Compound  Symmetry  Case  Method  Remark  Result
2H-tungsten disulfide  -  (0001) in-plane biaxial strain of +3%, no out-of-plane cell relaxation  rVV10  -  mean electron mass 0.44 m_e
ZrSnSe4  -  sheet  revPBE  -  work function 5.84 eV
S1 Se1 Ti2  Imm2, orthorhombic  ε_biax = -1.5% in the (100) plane  r2SCAN+SOC  doubtful  density of states within about 0.2 eV of the Fermi level 0.168 states/eV per atom
MgGeN₂ (magnesium germanium nitride)  R3̄m, rhombohedral  (0001) in-plane biaxial strain of +2%, no out-of-plane cell relaxation  MACE-MPA-0+D3(BJ) (machine-learned potential)  without LO-TO splitting  top optical phonon 609 cm-1
C1 Cr1 Ge1 Mn4  Cmc2₁, orthorhombic  -  PBE  -  largest spin moment on one atom 2.980 μB
Fe2 Mn2 Ni5 Pt1  P4mm, tetragonal  [001] axis strained uniaxially by +0.5%  PBEsol  -  net moment 1.60 μB/atom
Al1 In1 O3  R3m, rhombohedral  -  PBE+D3(BJ)  doubtful  hole mass (harmonic mean over directions) 2.463 m_e
N3 Nb1 Ta1 V1  P6̄m2, hexagonal  P6̄m2 atomic arrangement with 0% mixed pairs  PET-MAD-S 1.6 (machine-learned potential)  -  energy relative to the P3m1 order 11.28 meV/atom
K1 La1 O6 Sn2  P4/mmm, tetragonal  ε_biax = -1% in the (110) plane  PBE  -  lattice constant a 4.082 Å; lattice constant c 8.160 Å; density 6.246 g/cm³; mean distance to the nearest neighbour 2.191 Å; shortest distance from La to its first shell of neighbours 2.705 Å; longest distance from La to its first shell of neighbours 2.911 Å
Ag1 W3  P2/m, monoclinic  (010) in-plane biaxial strain of +3%, no out-of-plane cell relaxation  PBEsol  -  density of states within about 0.2 eV of the Fermi level 0.733 states/eV per atom
SnBr₂ (tin(II) bromide)  Pnma, orthorhombic  at the lattice parameters of SnCl₂  rev-vdW-DF2  doubtful  mean electron mass 0.47 m_e
Co1 La2 O6 Ti1  P4/mmm, tetragonal  -  PBEsol  -  volume 11.4 Å³/atom